Calculated properties

Crystal & Symmetry & System & Theory & Remark & Result \\
\hline
MoO2(acac) adsorbed on the Mo(321) surface & - & acac: acetylacetonate & r2SCAN+rVV10//rev-vdW-DF2 & the same calculation in rev-vdW-DF2 missed its lab check & formation energy (against Mo(s), CH4(g), H2O(g) and H2(g)) -0.61 eV \\
one additional Ga atom in an sp²-bonded amorphous BN network & - & charge +3, Fermi level at mid-gap, mean over cells' lowest sites & r2SCAN meta-GGA & not checked against measurements; the glass is a bond-switching model; the glass settled further in some cells; charge or spin leaves the guest in some cells; an electronic state is unsure & solution energy (against bulk Ga) 3.99 eV; solution energy (against a free Ga atom) 1.16 eV \\
orthorhombic Ni5Sc9Ge8 & Immm, No. 71 & r2SCAN structure, axes a < b < c & DFT (PBEsol) & - & ballistic conductance per area (across the (001) plane) 0.153 ×10¹⁵ S/m²; ballistic conductance per area (across the (100) plane) 0.415 ×10¹⁵ S/m²; ballistic conductance per area (across the (010) plane) 0.235 ×10¹⁵ S/m²; ballistic conductance per area (across the (110) plane) 0.391 ×10¹⁵ S/m²; ballistic conductance per area (across the (101) plane) 0.409 ×10¹⁵ S/m²; ballistic conductance per area (across the (011) plane) 0.229 ×10¹⁵ S/m² \\
amorphous TiO2 with 4.1 OH per nm² & - & H2O adsorbed on a full inhibitor layer of acetylacetone (enol) (bound by Hacac + OH* → C5H7O2* + H2O; 2.0 per nm²), 1.46 nm² cell, gas at 10 Pa & transition-state theory on optB88-vdW//r2SCAN+rVV10 & r2SCAN+rVV10 missed its lab check on layers' densities and losses; one patch of a glass that a learned potential made & log10 of the equilibrium fractional coverage by the intact molecule, ignoring reactions (250 °C) -5.2 \\
gas-phase dissociative electron attachment e⁻ + Mo(NtBu)2F2 → Mo(NtBu)2F + F⁻ & - & - & r2SCAN-D4//ωB97X-D3(BJ) & not checked against measurements & thermochemical threshold energy at 0 K 2.31 eV \\
aqueous cleavage of the Ga-O bond of Ga(OH)2(H2O)-OZn(OH)(H2O)2 (a cluster model of an oxide of In, Ga, Zn or Sn, such as IGZO or ITO) by H2O2 (keeping its O-O bond) & - & 3 further explicit waters, etchant at 1 mol/L, a path on which the metal first binds the new group & PBE0-D3(BJ)/SMD//B3LYP-D4 & this method missed its lab check; includes the metal's uptake of water; the metal may hold too few waters; forms with a further bridge, which can be much lower, were left out & Gibbs energy of the reactant complex relative to the separated reactants (25 °C) -10.7 kJ/mol; Gibbs energy of the first transition state relative to the separated reactants (Ga-O forms and H transfer, 25 °C) 28.7 kJ/mol; Gibbs energy of the intermediate relative to the separated reactants (with the bond whole and a new group other than water on the metal, 25 °C) -0.6 kJ/mol; Gibbs energy of the second transition state relative to the separated reactants (Ga-O breaks, 25 °C) 44.3 kJ/mol; Gibbs energy of the product complex relative to the separated reactants (25 °C) 0.4 kJ/mol \\
Si(100)-(2×1), with one H on each dimer atom & - & etch step (*Si)2SiF2 + HF(g) + H2O(g) → (*Si)SiF3 + *SiH + H2O(g) (HF breaking the Si-Si back bond, with H2O as the proton's relay; once the site has reacted with 1 HF), 1.18 nm² cell & r2SCAN+rVV10 & this method missed its lab check on barriers & activation barrier (from the adsorbed state) 1.21 eV; transition-state energy (relative to the separated reactants) 0.36 eV; reverse barrier (from the adsorbed products) 1.77 eV \\
gas-phase reaction WBr4 + H2 → WHBr3 + HBr & - & - & ωB97M-V & not checked against measurements; oxidative addition wasn't searched & activation enthalpy at 298 K (one step, from separated reactants) 114.7 kJ/mol; Gibbs energy of activation at 298 K and 1 bar (one step, from separated reactants) 144 kJ/mol; Gibbs energy of activation at 500 K and 1 bar (one step, from separated reactants) 165 kJ/mol; Gibbs energy of activation at 700 K and 1 bar (one step, from separated reactants) 185 kJ/mol; activation entropy at 298 K and 1 bar (one step, from separated reactants) -100 J/(mol K) \\
β-Si3N4(0001) surface terminated with 6.0 NH2 and 6.0 NH per nm² & - & band of the bend of NH bonded to two Si (mixed with the wag of NH2 bonded to Si; the lower in wavenumber of 2 such; 9 modes per cell), 1.5 nm² cell & r2SCAN+rVV10 & such values missed their lab check in r2SCAN+rVV10 & harmonic wavenumber (intensity-weighted mean) 779 cm-1; harmonic wavenumber with D in place of H 570 cm-1 \\
Hf-doped InGaZnO4 (R3m, 11.1% of Zn sites substituted, 1.4×10²¹ cm⁻³) & - & crystal with Ga and Zn in separate layers, periodic array of neutral dopants, at the undoped r2SCAN lattice, no spin-orbit coupling & HSE06 on r2SCAN geometries & not checked against measurements & dopant scattering potential for electrons (rms matrix element times cell volume, between states 0.73 Å⁻¹ apart and 1.51 eV from the band edge) 17 eV Å³ \\
S-decorated O vacancy near the interface of amorphous SiO2 on amorphous InGaZnO4 (interface model 2) & - & 1.3 Å into the amorphous InGaZnO4 from interface 2 & HSE06 hybrid DFT & one site in one model; its depth differs with its charge & net spin moment (charge state +2) 0.00 μB; length of the S atom's shortest bond, to O (charge state +2) 1.666 Å; intrinsic atomic orbital (IAO) charge of the S atom (charge state +2) 0.20 e \\
Ni(PF3)2* dissociation into Ni(PF3)* and PF3* on the Al/Ni-terminated NiAl(110) surface & - & - & harmonic transition-state theory on r2SCAN+rVV10//rev-vdW-DF2 & the same calculation in rev-vdW-DF2 missed its lab check on barriers & log10 of the forward rate constant in s⁻¹ (200 °C) 6.8; log10 of the forward rate constant in s⁻¹ (300 °C) 7.8; log10 of the forward rate constant in s⁻¹ (400 °C) 8.5; log10 of the backward rate constant in s⁻¹ (300 °C, per site at unit coverages) 10.6 \\
an isolated pair of neutral Be and Cl atoms & - & lowest electronic state found, positive if the Cl end is positive & scalar-relativistic r2SCAN & - & dipole moment (1.3 Å apart) 1.09 D; dipole moment (1.4 Å apart) 0.79 D; dipole moment (1.5 Å apart) 0.44 D \\
Al0.67Sc0.33N:Ga (50 cat%), layered hexagonal structure with the layers fixed flat & - & stress-free, one quasi-random Ga24Sc16Al8N48 cell & r2SCAN+rVV10 & not checked against measurements & energy relative to the wurtzite phase 182.2 meV per formula unit \\
substitutional Al on the Zn site at the 180° domain wall lying in the (10-10) plane of wurtzite ZnO & - & the zigzag inversion boundary IDB*, charge +1, one defect per 101 Å² of wall & r2SCAN+rVV10 & not checked against measurements; uncorrected for its images' field, which can attract the wall & binding energy to the wall (positive if they attract) 0.118 eV; size of its energy difference between the two domains 0.000 eV \\
the reaction cyclo[C(CH2CH3)(O)CHCCHCHCH]* → CH3CH2C(O)CHCCHCHCH* on Ru(0001) & - & - & optB88-vdW//rev-vdW-DF2 & the same calculation in rev-vdW-DF2 missed its lab check & activation barrier from the adsorbed reactant 0.96 eV \\
SnF4(001) & - & reaction Sn* + 4 F* + CH4(g) → Sn vacancy + SnF3(CH3)(g) + HF(g) at a top Sn atom (originally bonded to 6 F), 1.65 nm² cell & HSE06-D3(BJ)//r2SCAN+rVV10 & r2SCAN+rVV10 missed its lab check on which materials etch & overall reaction energy per atom removed 4.20 eV \\
NbF5/SiH3Cl thermal ALD of NbSi2 (NbF5 dosed first) on Si-terminated NbSi2(10-12) & - & doses: 10 Pa for 2 s then 100 Pa for 10 s, with 5 s purges & a mean-field microkinetic model on rev-vdW-DF2 (worse than guessing on published processes) & this model missed its lab check; some by-products' volatility is assumed; saturation is unsure, as dense layers rebuild the surface; a dose's limit may be the assumed depth at some temperatures & lowest temperature of the ALD window (scanned from 50 to 400 °C) 100 °C; highest temperature of the ALD window (scanned from 50 to 400 °C) 400 °C \\
single gas-phase pair of neutral Ti and Br atoms & - & lowest electronic state found, head-on collision, by centre-of-mass energy & scalar-relativistic MP2 & not checked against measurements & distance of closest approach (at 1000 eV) 0.546 Å \\
orthorhombic AuCa & Cmcm, No. 63 & r2SCAN structure, axes a < c < b & HSE06 hybrid DFT & - & mean Fermi velocity 8.20 ×10⁵ m/s \\
OH-terminated amorphous SiO2 (4.1 OH nm⁻²) & - & etch step (*O)3SiF + HF(g) + iPrOH(g) → (*O)2SiF2 + *OH + CH3(CH(CH3)(OH))(g) (HF breaking the Si-O back bond, with iPrOH as the proton's relay), at the Si that starts bonded to F at 1.58, O at 1.60, O at 1.61 and O at 1.63 Å, whose 1.61 Å bond breaks, 1.45 nm² cell & HSE06-D3(BJ)//r2SCAN+rVV10 with a CCSD(T) cluster correction & not checked against measurements; one patch of a glass that a learned potential made; one site of one small amorphous model; the reference surface relaxed to a lower form; the surface is metastable, as it has a lower form & co-adsorption energy of both molecules before reaction (negative if bound) -1.17 eV; reaction energy (from the separated reactants to the separated products) -1.33 eV; reaction energy (from the separated reactants to the adsorbed products, before desorption) -1.97 eV; desorption energy of the gaseous product 0.64 eV \\
non-crystalline In–Ga–Zn oxide with [In]:[Ga]:[Zn] = 1:2:1 & - & Ga atom (bonded to 4 O at 1.83 to 1.91 Å) (the lower in coupling of 2 such), defect-free, quenched sample 3 & HSE06 on r2SCAN geometries & such values missed their lab check; a learned potential made the glass & quadrupole coupling C_Q of ⁷¹Ga 19.7 MHz \\
clean (111) surface of rhodium & - & surface Rh atom (bonded to H and 9 Rh, and to S of the adsorbate; 0.1 Å above the adsorbate-free surface's top heavy atom) beside reacted EtSH (split into C2H5S (on Rh) and H (on Rh)), coverage 1.01 per nm² & PBEsol ΔSCF on r2SCAN+rVV10 geometries & its lab check passed, but had no case like this; other products may be lower & core-level Rh 3d5/2 binding energy (from the Fermi level, calibrated to one measured line) 307.09 eV; core-level Rh 3d5/2 binding-energy shift (relative to the substrate's own line) -0.13 eV \\
solid Pd(C8H11O2)2 (C8H11O2 has SMILES CC(=O)C1=C([O-])CCCC1) & - & molecular crystal, space group Pbca, 4 formula units per primitive cell & PBE0-D4//rev-vdW-DF2 & the same calculation in rev-vdW-DF2 missed its lab check on differences between like compounds & static sublimation energy (no vibrations) 150.2 kJ/mol; sublimation enthalpy at 298 K (estimated as the static energy minus 2RT) 145.2 kJ/mol; D4 dispersion part of the static sublimation energy 156.9 kJ/mol \\